Calculated properties

r2SCAN+rVV10 run on shorted metal-ferroelectric-metal structure of Pca2_1 Hf0.5Zr0.5O2(111) with Ru(0001) as top and bottom electrodes, 6 cation planes thick, ordered alloy, hcp Ru strained to fit the film, abrupt single-domain model, polarization counted from cubic fluorite, with La in place of all the outermost cations and 1/2 O removed for each outermost cation at its top interface (remark: not checked against measurements) finished: change in mean electron barrier of both interfaces on polarization reversal (Pup − P_down) = -0.24 eV, energy of the up-polarized state relative to the down-polarized state = -0.19 J/m2, first-order estimate of the voltage applied to the top electrode for equal stability of both polarities = 0.28 V
PBEsol on r2SCAN+rVV10 geometries run on shorted metal-ferroelectric-metal structure of Pca2_1 Hf0.5Zr0.5O2(001) with Mo(110) as top and bottom electrodes, 8 cation planes thick, ordered alloy, bcc Mo strained to fit the film, abrupt single-domain model, polarization counted from cubic fluorite, with 1/2 O added and 1/2 H added for each outermost cation at its top interface (remark: not checked against measurements) finished: change in mean electron barrier of both interfaces on polarization reversal (Pup − P_down) = -0.05 eV, energy of the up-polarized state relative to the down-polarized state = -0.04 J/m2
PBEsol on r2SCAN+rVV10 geometries run on shorted metal-ferroelectric-metal structure of Pca2_1 Hf0.5Zr0.5O2(001) with W(110) as top and bottom electrodes, ordered-alloy slab of 8 cation planes, bcc W strained to fit the slab, abrupt single-domain approximation, polarization with respect to cubic fluorite, 1/6 O introduced per terminating cation at the upper interface (remark: not checked against measurements) finished: change in mean electron barrier of both interfaces on polarization reversal (Pup − P_down) = 0.00 eV, energy of the up-polarized state relative to the down-polarized state = -0.07 J/m2
r2SCAN+rVV10 run on zero-bias junction of FE Hf0.5Zr0.5O2(001) (Pca2_1) with Ti-terminated TiN(111) on both sides, 8 cation planes thick, ordered alloy, rock-salt TiN strained to fit the film, abrupt single-domain model, polarization counted from cubic fluorite, with 1/6 O added for each outermost cation at its top interface (remark: not checked against measurements; sensitive to spin) finished: change in mean electron barrier of both interfaces on polarization reversal (Pup − P_down) = 0.20 eV
LDA on r2SCAN+rVV10 geometries run on wurtzite Al0.67Sc0.33N(0001) capacitor with short-circuited Al(111) electrodes, 8 cation planes thick, ordered alloy with zigzag chains of the rarer cation, fcc Al strained to fit the film, abrupt single-domain model, with 1/3 N removed and 1/3 O added for each outermost cation at its top interface (remark: not checked against measurements; an electrode reconstructed; a band edge may be pinned at the Fermi level) finished: change in mean electron barrier of both interfaces on polarization reversal (Pup − P_down) = -0.26 eV